amorphous InGaZnO4 generated with a cooling rate of 3 K/ps, Zn atom (bonded to 4 O; 3.66 Å from the defect) at interstitial H (charge -1; as a hydroxyl; nearest metals Ga at 2.6 Å, Ga at 2.6 Å, Zn at 3.1 Å, Zn at 3.1 Å and Zn at 3.2 Å) | r²SCAN (remark: such values missed their lab check; a learned potential made the glass; metals trap two of the electrons, and in HSE06 such forms are almost never as stable as charge +1; includes a lasting rearrangement of the glass) | ⁶⁷Zn NMR quadrupolar coupling parameter C_Q 8.9 MHz | EFG asymmetry parameter η 0.80
a-In–Ga–Zn–O with cation ratio In:Ga:Zn = 5:1:6, Zn atom (bonded to 3 O; 3.04 Å from the defect) at an O vacancy holding one H (charge -1; as H on metal; the missing O was bonded to 1 In, 1 Ga and 1 Zn; nearest metals Ga at 1.8 Å, Zn at 2.1 Å, In at 2.7 Å, In at 3.0 Å and Zn at 3.0 Å) | LAK on r2SCAN geometries (remark: such values missed their lab check; a learned potential made the glass; it may ionize in a larger cell; metals trap two of the electrons, and in HSE06 such forms are almost never as stable as charge +1; includes a lasting rearrangement of the glass) | ⁶⁷Zn NMR quadrupolar coupling parameter C_Q 33.7 MHz